First-principles data

According to revPBE, Sr<sub>2</sub>MgWO<sub>6</sub> (P4/mcc) (remark: doubtful: it includes the strain energy of another functional's geometry) has a configurational energy (I4/m ordering taken as zero) of 95.76 meV per atom.
According to DFT-PBE, Sr<sub>2</sub>HfZrO<sub>6</sub> (P4/mbm) has a configurational energy (I4/m ordering taken as zero) of -0.017 meV per atom.